CaZnPF (P4/nmm) was studied in HSE06, where its E_f equals -1.99 eV atom⁻¹. When CdBr2 (R-3m) is measured, the formation enthalpy is -316 kJ/mol (298 K). Within r2SCAN+rVV10, 4H-cadmium dibromide is found to have an E_f of -1.05 eV atom⁻¹. TeSeO4 (P21) was studied in r2SCAN+rVV10, where its E_f equals -0.92 eV atom⁻¹. hexagonal HoInO3 was studied in r2SCAN, where its E_f equals -2.89 eV atom⁻¹.